## Sc4IrNi2 (0001) surface (space group No. 166), film thickness 14.4 Å
LDA results
mean density of states in a window of roughly ±0.2 eV centred on E_F: 0.588 states/eV per atom

## SrMg2ScAu4 (space group No. 166), neutral antisite Sc on the Au sublattice (4-fold site), 32 atoms per supercell, pure elements as reference
MACE-MPA-0 (machine-learned potential) results
defect formation energy: 2.17 eV

## RbScTl2Cl6 (space group No. 146), substitutional Ni on the Tl site (site 1 of 2), substituted fraction x = 1/6
r2SCAN results
doped-site bond distance d_avg, averaged over the 6 nearest neighbours: 3.034 Å
relative change in volume per atom: -5.016 %

## YZnAsO (space group R-3m), neutral As vacancy, 32-atom cell
r2SCAN results
mean outward NN displacement Δr around the defect: -0.271 Å
maximum atomic displacement in the host lattice: 0.295 Å

## LaY5N6 (space group C2/m)
r2SCAN results
remark: doubtful
average electron effective mass: 0.21 m₀

## Au7Bi (space group No. 225), substitutional Sb on the Bi site, substituted fraction x = 1/4
HSE06 results
energy of substitution: -0.20 eV

## Li4CaSb2 (space group R-3m), (11-20) surface, 9.3 Å film
HISS+SOC results
E_vac − E_VBM: 4.26 eV

## PtNiSb4 (110) surface (space group No. 10), film thickness 12.6 Å
WC results
computed band gap: 0.00 eV

## Pb2SeTe (space group C2/m), neutral Se vacancy (site 2 of 2), 36-atom cell, from the pure elements
PET-OMat-S (machine-learned potential) results
defect formation energy: 2.13 eV

## RhCo (100) surface (space group No. 141), film thickness 5.4 Å
PET-OMat-S (machine-learned potential) results
surface energy σ: 2.39 J/m^2

## V2Al3 (space group No. 12), neutral missing vanadium atom, supercell size: 30 atoms, chemical potential limit: V-rich
PET-OMat-S (machine-learned potential) results
defect formation energy: 2.01 eV

## VSiSb (space group No. 129)
PBEsol results
mean density of states in a window of roughly ±0.2 eV centred on E_F: 0.247 states/eV per atom
VRH shear modulus G: 115.3 GPa
VRH Young's modulus: 272.2 GPa
c11: 273.6 GPa
c12: 95.60 GPa
c13: 69.31 GPa

## HfGeO4 (space group No. 88), substitutional Ba on the Hf site, substituted fraction x = 1/4
r2SCAN results
total spin magnetic moment of the cell: 2 μB
largest on-site spin moment: 0.278 μB

## U2Pt2In (100) surface (space group No. 127), film thickness 7.7 Å
PBEsol results
remark: not the ground state
⟨d_NN⟩: 2.815 Å
distance between the top and bottom atomic planes of the slab: 5.967 Å
shortest nearest-neighbor distance: 2.763 Å

## BaAu3Si (space group No. 107), neutral native Ba interstitial, 25-atom host supercell
r2SCAN+SOC results
mean density of states in a window of roughly ±0.4 eV centred on E_F: 0.362 states/eV per atom

## V3W5 (110) surface (space group No. 123), film thickness 8.7 Å
r2SCAN results
computed band gap: 0.00 eV

## FeAsSe (space group No. 14)
HSE06 results
average volume per atom: 15.4 Å³ per atom

## Sr3Ta2TiO9 (space group No. 164)
MACE-MPA-0 (machine-learned potential) results
bulk modulus: 172 GPa

## Ba3Ga5 (space group No. 194)
HSE06 results
mean density of states in a window of roughly ±0.4 eV centred on E_F: 0.334 states/eV per atom

## CsCuSe (space group Cmcm), (100) surface, 5.4 Å film
r2SCAN+rVV10+SOC results
E_vac − E_VBM: 2.21 eV

## CsCuBr3 (space group No. 139)
PBEsol results
lowest zone-center optical phonon frequency (negative if imaginary): 43.01 cm^-1

## ordered In0.5Ga0.125Al0.375Sb (space group No. 42), neutral antisite In on the Al sublattice (site 1 of 2), 32-atom host supercell
PBEsol results
remark: doubtful: it relaxed to a cell whose proportions differ from the given one's by over 8%
computed width of the largest electronic gap close to E_F: 0.229 eV
computed electronic gap between occupied and empty levels: 0.229 eV

## Ti3InS6 (space group R-3)
MACE-MPA-0 (machine-learned potential) results
VRH shear modulus G: 19.50 GPa
VRH Young's modulus: 44.52 GPa
c11: 110.2 GPa
c12: 23.14 GPa
c13: -0.36 GPa
c33: 12.65 GPa

## Sr2Ag3In6 (space group No. 157)
r2SCAN results
lattice constant a: 8.510 Å
lattice parameter c: 4.621 Å